Within SCAN, neutral antisite Mo on the W sublattice (Mo_{W}) in Ge1 Mo1 Si3 W1 in P4mm, No. 99 (supercell of 24 atoms) is found to have a DOS near EF (about ±0.4 eV) of 0.112 states/eV per atom.

Within r2SCAN+rVV10, Co2 Mn3 Ni5 Pt2 in Pm, No. 6 is found to have a DOS near EF (about ±0.4 eV) of 0.613 states/eV per atom, a spin polarization around the Fermi energy of -39.25 % and a maximum site-projected spin moment of 3.780 Bohr magnetons.

Mg3La3AuIn2 in P31m was studied in r²SCAN, where its DOS near EF (about ±0.4 eV) equals 0.801 states/eV per atom.

Within r²SCAN, Pd incorporated on the Ru sublattice (Pd_{Ru}) in Ru1 Sn2 in I4/mcm, No. 140 (substitution level 1/8) is found to have a DOS near EF (about ±0.4 eV) of 0.536 states/eV per atom.

A neutral vacancy on the Ta sublattice (V_{Ta}) in N5 Ta1 W4 in P-6m2, No. 187 (supercell of 40 atoms) was studied in r2SCAN+SOC, where its DOS near EF (about ±0.4 eV) equals 0.409 states/eV per atom.

Within r2SCAN+D3(BJ), a neutral N interstitial in WRh3 in C2/m (32-atom cell) is found to have a DOS near EF (about ±0.4 eV) of 0.714 states/eV per atom.

A neutral vacancy on the Mo sublattice (V_{Mo}) in Ba2 Mo1 O6 Ti1 in Fm-3m, No. 225 (supercell of 40 atoms) was studied in HSE (remark: doubtful), where its DOS near EF (about ±0.4 eV) equals 0.102 states/eV per atom.

Mo substituting for Ti (13-fold site) in Ti4In2C in I41/amd (1 in 16) was studied in HSE, where its DOS near EF (about ±0.4 eV) equals 0.477 states/eV per atom.

Within GGA-PBEsol, C40 TiSi2 in P6222 is found to have a DOS near EF (about ±0.4 eV) of 0.415 states/eV per atom.

Within r2SCAN+D3(BJ), SbP (antimony phosphide) in P-1, No. 2 is found to have a DOS near EF (about ±0.4 eV) of 0.199 states/eV per atom.

Within HSE, a neutral vacancy on the Cu sublattice (V_{Cu}) in Cu4 Pd1 Sb1 in F-43m, No. 216 (supercell of 24 atoms) is found to have a DOS near EF (about ±0.4 eV) of 0.343 states/eV per atom.

Within HISS, C incorporated on the B sublattice (C_{B}) (9-fold site) in B4 Ba2 Pd5 in C2/m, No. 12 (substitution level 1/12) is found to have a DOS near EF (about ±0.4 eV) of 0.174 states/eV per atom.

Neutral antisite Mo on the Cu sublattice (Mo_{Cu}) in Cu6 Mo1 O8 in Pm-3, No. 200 (supercell of 30 atoms) was studied in r2SCAN+D3(BJ)-ATM (remark: doubtful: the cells may be in different spin or electronic states, so their differences needn't come from the stated change), where its DOS near EF (about ±0.4 eV) equals 0.214 states/eV per atom, its spin polarization around the Fermi energy equals -40.06 % and its total magnetization of the cell equals 8.922 Bohr magnetons.

Fe incorporated on the Ni sublattice (Fe_{Ni}) (site 3 of 4) in Al2 Mo1 Ni9 in P4/mmm, No. 123 (substitution level 1/36) was studied in r2SCAN+rVV10, where its DOS near EF (about ±0.4 eV) equals 0.638 states/eV per atom, its spin polarization around the Fermi energy equals -10.06 %, its total magnetization of the cell equals 3.457 Bohr magnetons and its maximum site-projected spin moment equals 2.921 Bohr magnetons.

C2 Cr1 Sc2 in C2/m, No. 12 was studied in DFT-LDA, where its DOS near EF (about ±0.4 eV) equals 0.619 states/eV per atom.

Within DFT-LDA, La2Ru2Al in C2/c is found to have a DOS near EF (about ±0.4 eV) of 0.611 states/eV per atom.